{"compound": "(111)-stacked superlattice of perovskite-structured SrTiO3 and BaZrO3", "system": "alternating layers 3 and 1 cation planes thick, mechanically free", "method": "DFT (PBEsol)", "remark": "not checked against measurements", "energy relative to 0.75 perovskite SrTiO3 + 0.25 perovskite BaZrO3 [meV per formula unit]": 106.6}